Task: estimate the transition-state theory on optB88-vdW//r2SCAN+rVV10 result for bis(ethylcyclopentadienyl)ruthenium adsorbed on a full inhibitor layer of (diethylamino)trimethylsilane (bound by SiMe3(NEt2) + H* → SiC3H9* + C4H11N; 2.8 per nm²) on non-crystalline SiO2 with 4.1 surface OH groups per square nanometer (1.45 nm² cell, gas at 10 Pa) (remark: not checked against measurements; one patch of a glass that a learned potential made; the slab has a lower form; with estimated vibrations).
Answer: log10 of the equilibrium site occupancy (fraction of sites) by the intact molecule at 250 °C, neglecting reactions -6.9

Task: estimate the transition-state theory on HSE06-D3(BJ)//r2SCAN+rVV10 result for bis(ethylcyclopentadienyl)ruthenium adsorbed on a full inhibitor layer of benzoic acid (bound by PhCOOH + NH2* → C7H5O2* + NH3; 4.3 per nm²) on amorphous Si3N4 with 4.3 NH2 and 4.3 NH per nm² (1.16 nm² cell, gas at 10 Pa) (remark: not checked against measurements; one patch of a glass that a learned potential made; the slab has a lower form; with estimated vibrations).
Answer: log10 of the equilibrium site occupancy (fraction of sites) by the intact molecule at 250 °C, neglecting reactions -8.0

Task: estimate the transition-state theory on r2SCAN+rVV10 result for pentakis(dimethylamido)tantalum adsorbed on a full inhibitor layer of bis(dimethylamino)dimethylsilane (bound by SiMe2(NMe2)2 → SiC6H17N2* + ½ H2; 1.9 per nm²), less one molecule per cell, on bare Ru(0001) (1.57 nm² cell, gas at 10 Pa) (remark: not checked against measurements; with estimated vibrations).
Answer: log10 of the equilibrium site occupancy (fraction of sites) by the intact molecule at 250 °C, neglecting reactions -4.6

Q: What does transition-state theory on rev-vdW-DF2//r2SCAN+rVV10 give for HfI4 adsorbed on a full inhibitor layer of aniline (bound by aniline → C6H6N* + ½ H2; 2.0 per nm²), less one molecule per cell, on bare W(110) surface (1.48 nm² cell, gas at 10 Pa) (remark: not checked against measurements; with estimated vibrations)?
A: The log10 of the equilibrium site occupancy (fraction of sites) by the intact molecule at 250 °C, neglecting reactions is 0.0.